Computed values

When a (10-10)-oriented surface of LiCd (space group R-3m) (5.2-Å-thick slab) is calculated with PBEsol (remark: doubtful), the density of states within about 0.2 eV of the Fermi level is 0.524 states/eV per atom.